According to PBEsol, the Rb4HCl3 (110) surface (No. 123) (12.9 Å slab) has a distance between the top and bottom atomic planes of the slab of 9.825 angstrom and a minimum atomic pair distance r_min of 2.911 angstrom.

At the HSE06@PBE level, the Cd3ZnSe4 (11-20) surface (No. 156) (6.3 Å slab) shows a conduction band minimum below the vacuum level of 3.7 eV.

At the HSE06@PBE level, a sheet of GeSSe shows a computed max. energy gap near EF of 0.701 eV and a computed highest occupied to lowest unoccupied eigenvalue gap of 0.701 eV.

At the r2SCAN level, Al on the Ge site in Ge2SiC (No. 115) (1 out of 16) shows a substitution energy E_sub of -0.5 eV.

At the PBEsol level, the GaHg (001) surface (No. 198) (11.4 Å slab) shows a workfunction of 4.3 eV.

According to PBE, InAlO3 (Imma) has a theoretical density of 6.116 g/cm3, a mean nearest-neighbor separation of 1.959 angstrom, a lattice parameter a of 5.309 angstrom, a lattice constant b of 7.600 angstrom, a cell length c of 5.109 angstrom and an average distance from In to its 5 nearest neighbors of 2.202 angstrom.

According to PBE, Cd3SSeTe (No. 156) has a lattice parameter a of 4.421 angstrom and a cell length c of 21.68 angstrom.

According to r2SCAN, Sn on the Al site in La3AlC (No. 221) (1 out of 8) (remark: doubtful: it includes the strain energy of another functional's geometry) has a substitution energy E_sub of -1.8 eV.